{"formula": "tin arsenide (SnAs)", "sg": "P6_3/mmc, hexagonal", "xc": "r2SCAN meta-GGA", "density of states within about 0.2 eV of the Fermi level [states/eV per atom]": 0.233, "mean Fermi velocity [10⁵ m/s]": 10.90}
{"formula": "Sn2AsTe", "sg": "R-3m", "case": "(11-20) surface, 6.3 Å film", "xc": "v2-sregTM", "density of states within about 0.2 eV of the Fermi level [states/eV per atom]": 0.391}
{"formula": "Ti5WRu6", "case": "slab model of the (001) surface, about 13 Å thick ({110} on the underlying cubic axes), with Ir for the outermost Ru", "xc": "r2SCAN meta-GGA", "density of states within about 0.2 eV of the Fermi level [states/eV per atom]": 0.375}
{"formula": "Pd5Ni", "sg": "P4/mmm", "case": "(101) surface, 10.6 Å film", "xc": "WC", "density of states within about 0.2 eV of the Fermi level [states/eV per atom]": 1.912, "spin polarisation near the Fermi level [%]": -37.71, "largest spin moment on one atom [μB]": 0.971}
{"formula": "BaScAu", "sg": "P4/nmm, tetragonal", "xc": "r2SCAN+SOC", "density of states within about 0.2 eV of the Fermi level [states/eV per atom]": 1.380}
{"formula": "Au7Zn2Ga2", "sg": "Imm2, orthorhombic", "case": "(010) slab, 18.5 Å film", "xc": "HSE06 hybrid DFT", "density of states within about 0.2 eV of the Fermi level [states/eV per atom]": 0.238}
{"formula": "TiNb2N3", "sg": "P-6m2, hexagonal", "case": "(11-20) slab, 7.3 Å film", "xc": "HSE06 hybrid DFT", "density of states within about 0.2 eV of the Fermi level [states/eV per atom]": 0.305}
{"formula": "V4C2PS", "sg": "P-6m2, hexagonal", "case": "(11-20) slab, 7.6 Å film", "xc": "DFT (PBEsol)", "density of states within about 0.2 eV of the Fermi level [states/eV per atom]": 0.780}
{"formula": "Zr2Ti3RuN6", "sg": "C2/m", "case": "(010) surface, 9.2 Å film", "xc": "SG4", "density of states within about 0.2 eV of the Fermi level [states/eV per atom]": 0.719}
{"formula": "RhAg2Zn5", "sg": "I4/mmm, tetragonal", "case": "(100) slab, 5.9 Å film", "xc": "DFT-LDA", "remark": "doubtful", "density of states within about 0.2 eV of the Fermi level [states/eV per atom]": 0.335}
{"formula": "Y3PdCu2", "sg": "P4/mmm, tetragonal", "case": "(110) slab, 7.3 Å film", "xc": "mBEEF", "density of states within about 0.2 eV of the Fermi level [states/eV per atom]": 0.793}
{"formula": "Ti2TaRu3", "sg": "Cmmm, orthorhombic", "case": "(010) slab, 13.0 Å film", "xc": "r2SCAN meta-GGA", "density of states within about 0.2 eV of the Fermi level [states/eV per atom]": 0.570}
{"formula": "Pd4As", "sg": "P-42_1c, tetragonal", "case": "(001) slab, 8.5 Å film", "xc": "DFT (PBEsol)", "density of states within about 0.2 eV of the Fermi level [states/eV per atom]": 0.687}
{"formula": "CoPt2Ge4", "sg": "C2/m, monoclinic", "case": "(010) slab, 8.3 Å film", "xc": "DFT (PBEsol)", "density of states within about 0.2 eV of the Fermi level [states/eV per atom]": 0.541}
{"formula": "Nb2WSi2", "sg": "P4/mbm", "case": "(101) surface, 9.3 Å film", "xc": "rVV10", "density of states within about 0.2 eV of the Fermi level [states/eV per atom]": 0.656}
{"formula": "Sr3MgIn", "sg": "Cmcm, orthorhombic", "case": "(001) slab, 11.5 Å film", "xc": "HISS", "density of states within about 0.2 eV of the Fermi level [states/eV per atom]": 0.543}
{"formula": "Sc5ZrIn4", "sg": "P4/mmm, tetragonal", "case": "(110) slab, 7.0 Å film", "xc": "HSE12s", "density of states within about 0.2 eV of the Fermi level [states/eV per atom]": 0.770}
{"formula": "Ta2Nb4CN5", "sg": "C2/m", "case": "(100) surface, 16.9 Å film", "xc": "r2SCAN+SOC", "density of states within about 0.2 eV of the Fermi level [states/eV per atom]": 0.318}
{"formula": "CaMn2Bi2", "sg": "P2_1/m, monoclinic", "case": "(010) slab, 4.0 Å film", "xc": "PBEsol+SOC", "remark": "not the ground state", "density of states within about 0.2 eV of the Fermi level [states/eV per atom]": 0.988, "largest spin moment on one atom [μB]": 3.760, "largest orbital moment on one atom, in size [μB]": 0.066}
{"formula": "Au3In", "sg": "Pmmn", "case": "(001) surface, 10.3 Å film", "xc": "optB88-vdW", "density of states within about 0.2 eV of the Fermi level [states/eV per atom]": 0.341}
{"formula": "Sc3CoCu2", "sg": "P4/mmm, tetragonal", "case": "(101) slab, 9.0 Å film", "xc": "r2SCAN+rVV10", "density of states within about 0.2 eV of the Fermi level [states/eV per atom]": 0.783, "spin polarisation near the Fermi level [%]": -0.71, "largest spin moment on one atom [μB]": 1.173}
{"formula": "CrNi4", "sg": "I4/m", "case": "(110) surface, 11.7 Å film", "xc": "HLE17", "density of states within about 0.2 eV of the Fermi level [states/eV per atom]": 1.403}
{"formula": "PdAuIn4", "sg": "P4/mmm, tetragonal", "case": "(101) slab, 11.1 Å film", "xc": "DFT (PBEsol)", "density of states within about 0.2 eV of the Fermi level [states/eV per atom]": 0.461}
{"formula": "Ti13Ni2", "sg": "P-1, triclinic", "case": "(110) slab, 8.3 Å film", "xc": "DFT-LDA", "density of states within about 0.2 eV of the Fermi level [states/eV per atom]": 1.418}